{"formula": "NaGeTaO₅", "sg": "C2/c", "case": "single Ge ↔ Ta site swap, charge: 0", "xc": "r2SCAN", "swap energy ΔE_swap for two nearby atoms [eV]": 1.37}
{"formula": "CrNbGaC", "sg": "P6₃/mmc", "case": "random substitutional alloy", "xc": "r2SCAN", "ΔHf [eV atom⁻¹]": -0.31}
{"formula": "theta-Al₂O₃", "case": "substitutional Hf on the Al site next to substitutional Mg on the Al site", "xc": "HSE06", "net spin magnetic moment ms at defect charge +1 [μ_B]": 1, "net spin magnetic moment ms at defect charge 0 [μ_B]": 0, "net spin magnetic moment ms at defect charge -1 [μ_B]": 1, "net spin magnetic moment ms at defect charge -2 [μ_B]": 0}
{"formula": "W₀.₈₅V₀.₁₅S₂", "sg": "R3m", "case": "random substitutional alloy", "xc": "r2SCAN+rVV10", "average volume per atom [Å³ per atom]": 17.8}
{"formula": "monoclinic HfO₂", "sg": "P2₁/c", "case": "substitutional C on the O site next to H at an interstitial site", "xc": "r2SCAN", "metastable transition level (3+/4+) above Ev [eV]": 0.82, "metastable triple donor level (2+/3+) above Ev [eV]": 1.70, "metastable double donor level (+/2+) above Ev [eV]": 1.75, "metastable donor level (0/+) above Ev [eV]": 2.17, "metastable acceptor level (-/0) above Ev [eV]": 1.98}
{"formula": "quartz (SiO₂)", "sg": "P3₂21", "case": "substitutional C on the O site next to substitutional Mg on the Si site", "xc": "HSE06", "remark": "C_O–Mg_Si(-3) may not be converged", "net spin magnetic moment ms at defect charge -3 [μ_B]": 1}
{"formula": "(100) Ba₂OTe surface", "sg": "P4/nmm", "case": "terminated by Ba₂OTe over Ba₂OTe, from the bulk band edges", "xc": "HSE06", "EA [eV]": 1.61}
{"formula": "cobalt manganese germanide (Co₂MnGe)", "sg": "Fm-3m", "xc": "r2SCAN", "Co–Ge nearest-neighbor distance [Å]": 2.46, "Co–Mn nearest-neighbor distance [Å]": 2.46}
{"formula": "Tb3Pd7P4", "sg": "C2/m", "xc": "r2SCAN", "Pd–P nearest-neighbor distance [Å]": 2.43, "Tb–P nearest-neighbor distance [Å]": 2.94}
{"formula": "InAlO3", "sg": "P63/mmc", "case": "Al vacancy, in the growth that favours it most", "xc": "r2SCAN with HSE06 band edges", "remark": "further charges may be stable", "formation energy (charge +3, Fermi level at VBM) [eV]": 4.90, "formation energy (charge +2, Fermi level at VBM) [eV]": 4.38, "formation energy (charge +1, Fermi level at VBM) [eV]": 5.16, "formation energy (charge 0, Fermi level at VBM) [eV]": 5.61, "formation energy (charge -1, Fermi level at VBM) [eV]": 7.32, "formation energy (charge -2, Fermi level at VBM) [eV]": 8.92}
{"formula": "(110) marcasite-type RuP₂ surface", "sg": "Pnnm", "case": "terminated by P over P and 2 Ru, from the bulk band edges", "xc": "r2SCAN", "IP [eV]": 5.67}
{"formula": "ZnInAlO4", "sg": "Cmcm", "case": "Si on Al's site", "xc": "r2SCAN with HSE06 band edges", "donor level (0/+) above Ev [eV]": 3.30, "donor level (0/+) below Ec [eV]": 0.03}
{"formula": "cubic Sc₂O₃", "sg": "Ia-3", "case": "O monovacancy next to an O monovacancy", "xc": "HSE06", "remark": "shallow levels aren't counted", "highest stable charge state [e]": 4, "minimum stable defect charge q [e]": -1}
{"formula": "intermetallic YMgAg", "sg": "P-62m", "case": "dilute limit of Cu doping", "xc": "r2SCAN", "remark": "it replaces Ag", "E_sol at the solubility limit [eV]": 0.01, "volume difference relative to the pure host [Å³ per solute atom]": -6.4}
{"formula": "AgGaCr4S8", "sg": "F-43m", "case": "(110) surface, ending in S (out of CrS) over Cr (out of CrS), S, AgGaCr2S4, S and CrS, from the bulk band edges", "xc": "HSE06", "IP [eV]": 6.25}
{"formula": "FeSb₂F₁₂", "sg": "P-1", "xc": "HSE06", "computed bandgap in the monolayer limit [eV]": 3.16}